compound  case  theory  remark  result
WOCl₄ adsorbate on a hydroxylated monoclinic ZrO₂(1̄11) surface with a bridging OH coverage of 4.5 per nm²  coverage 0.75 × 10¹⁴ cm⁻², molecular state  ωB97M-V//r2SCAN+rVV10  not checked against measurements; a bond of the surface opens  adsorption energy (negative if bound) -2.83 eV
octafluorocyclobutane adsorbed on Ge(100)-(2×1), with one Cl on each dimer atom  coverage 0.78 × 10¹⁴ cm⁻², molecular state  RPBE-D3//r2SCAN+rVV10  not checked against measurements  adsorption energy (negative if bound) -0.13 eV
adsorbed SiF₄ on Si(111):CH₃ with every surface Si site bearing one CH₃  coverage 0.87 × 10¹⁴ cm⁻², molecular state  RPBE-D3//r2SCAN+rVV10  not checked against measurements  adsorption energy (negative if bound) -0.17 eV
MoO₂Br₂* on Mo(110)  -  rev-vdW-DF2  this method missed its lab check  adsorption energy E_ads (negative = bound) -5.44 eV; formation energy relative to Mo(s), HBr(g), H₂O(g) and H₂(g) -6.07 eV
CoCp2 adsorbed on Si0.5Ge0.5(100)-(2×1), with one Cl on each dimer atom  coverage 0.82 × 10¹⁴ cm⁻², molecular state  RPBE-D3//r2SCAN+rVV10  not checked against measurements; the gap nearly closes, so it's sensitive to the cell and method; one random arrangement of the alloy  adsorption energy (negative if bound) -0.93 eV
ZnEt2 adsorbed on a free monolayer of MoS2  coverage 0.72 × 10¹⁴ cm⁻², molecular state  RPA@PBEsol//r2SCAN+rVV10  not checked against measurements  adsorption energy (negative if bound) -0.39 eV
HBr on p(2×1)-O/W(110), 0.5 ML O in threefold hollows  coverage 0.88 × 10¹⁴ cm⁻², molecular state  r2SCAN+rVV10  not checked against measurements; at best metastable, as a reacted form is lower in r2SCAN+rVV10  adsorption energy (negative if bound) -0.39 eV
CH₄/β-Si₃N₄(0001) adsorption system with site densities of 6.0 per nm² for NH₂ and 6.0 per nm² for NH  coverage 0.67 × 10¹⁴ cm⁻², molecular state  r2SCAN+rVV10  not checked against measurements  adsorption energy (negative if bound) -0.15 eV
iPrOH adsorbed on fluorinated β-Ga2O3(010), with 2.9 terminal F and 8.7 bridging F per nm²  coverage 0.73 × 10¹⁴ cm⁻², molecular state  HSE06-D3//r2SCAN+rVV10  not checked against measurements; the surface is metastable, as it has a lower form; a bond of the surface opens  adsorption energy (negative if bound) -1.89 eV
iPrOH adsorbed on hydroxylated rutile SnO2(110), with 4.7 terminal OH and 4.7 bridging OH per nm²  coverage 0.78 × 10¹⁴ cm⁻², molecular state  HSE06-D3//r2SCAN+rVV10  not checked against measurements; depends on the slab's thickness  adsorption energy (negative if bound) -0.82 eV
Si₂Cl₆ adsorbed at the bare (101) facet of anatase-phase TiO₂  coverage 0.86 × 10¹⁴ cm⁻², molecular state  HSE06-D3//r2SCAN+rVV10  not checked against measurements; at best metastable, as a reacted form is lower in r2SCAN+rVV10  adsorption energy (negative if bound) -1.11 eV
Al(iPr-amd)I2 adsorbed on Al-terminated θ-CuAl2(001)  iPr-amd: N,N'-diisopropylacetamidinate  RPBE//rev-vdW-DF2  the same calculation in rev-vdW-DF2 missed its lab check; some starts fell apart, so it may be short-lived  adsorption energy E_ads (negative = bound) 1.08 eV; formation energy (reference states: Al(s), CH₄(g), NH₃(g), HI(g), H₂(g)) 6.27 eV
MeOH adsorbed on amorphous SiO2 with 4.1 OH per nm²  coverage 0.69 per nm², intact  rev-vdW-DF2//r2SCAN+rVV10  the same calculation in r2SCAN+rVV10 missed its lab check; one small patch, and a learned potential made the glass; the surface is metastable, as it has a lower form  adsorption energy (negative if bound) -0.87 eV
atomic H adsorbed on AlN(10-10), with one OH on each top Al and one H on each top N  adsorbate surface density 1.08 × 10¹⁸ m⁻²  HSE06-D3//r2SCAN+rVV10  not checked against measurements; the surface is metastable, as it has a lower form  adsorption energy (negative if bound) -0.05 eV; E_ads (vs. ½ H₂) 2.21 eV
Si-terminated TiSi(210) slab with SiBr₂ adsorbed (bulk axes b < c < a)  -  rev-vdW-DF2  this method missed its lab check  adsorption energy E_ads (negative = bound) -2.70 eV; formation energy relative to HBr(g), SiH₄(g) and H₂(g) -2.92 eV
1,5-cyclooctadiene adsorbed on bare Cu(111)  coverage 1.14 per nm², intact  vdW-DF2  the same calculation in r2SCAN+rVV10 missed its lab check  adsorption energy (negative if bound) -0.56 eV